{"compound": "Sc_Al in NiAl(100) (Al-terminated, top-plane site)", "method": "BEEF-vdW on rescaled rev-vdW-DF2 geometries", "remark": "the same calculation in rev-vdW-DF2 missed its lab check on pure metals", "ΔE_seg (this site minus the equivalent site at 5.7 Å depth) [eV]": -1.34}
{"compound": "substitutional I at the Si site 2.6 Å below the Si/Ti-terminated Ti5Si3(0001) surface", "method": "rev-vdW-DF2", "remark": "this method missed its lab check on pure metals; reference state: run without spin, though it may be magnetic", "ΔE_seg (this site minus the equivalent site at 5.1 Å depth) [eV]": -0.07}